- pre-reaction complex of the gas-phase reaction MoOCl4 + Si(OH)(OSiH3)3 → Mo(OSi(OSiH3)3)(OH)Cl4, singlet; second reactant: a molecular model of a lone silanol; surface modeled: silica: ωB97X-D3(BJ) ΔS(298 K, 1 bar) relative to separated reactants -202.2 J/(mol K), Hirshfeld fragment charge (first reactant) 0.00 e
- amorphous InGaZnO4 of low density (4.75 g/cm³), O atom (neighbours Ga at 1.81 Å (which has 4 O), Zn at 1.86 Å (3 O), In at 2.44 Å (4 O); 3.69 Å from the defect) at an O vacancy holding one H (charge -1; as H on metal; the missing O was bonded to 2 In and 1 Ga; nearest metals Ga at 1.7 Å, In at 2.6 Å, Ga at 3.2 Å, Zn at 3.3 Å and In at 3.5 Å): r2SCAN (remark: not checked against measurements; a learned potential made the glass; it may ionize in a larger cell; metals trap two of the electrons, and in HSE06 such forms are almost never as stable as charge +1; without the cell's charged background, about 0.2 eV higher per unit of positive charge; with the core hole its sign may differ) initial-state oxygen 1s core-electron binding energy minus its mean value in the film without defects -0.78 eV, initial-state O 1s core-level shift (CLS) from the same atom's binding energy in the pristine structure -1.05 eV
- gas-phase reaction YCl3(AsH3) → YCl3 + AsH3: a collision-limit estimate on r2SCAN-D4//PBE0-D3(BJ) (remark: not checked against measurements) log₁₀ of the upper-bound high-pressure-limit rate coefficient in s⁻¹ at 200 °C 9.2, log₁₀ of the upper-bound high-pressure-limit rate coefficient in s⁻¹ at 300 °C 10.5, log₁₀ of the upper-bound high-pressure-limit rate coefficient in s⁻¹ at 400 °C 11.5
- single Co adatom on suspended graphene with a tetravacancy made by removing one C atom and its three neighbours, each of its 6 edge atoms terminated by one H, adsorption minimum, periodically repeated 74-atom sheet: r2SCAN+rVV10 adatom-side work function 3.99 eV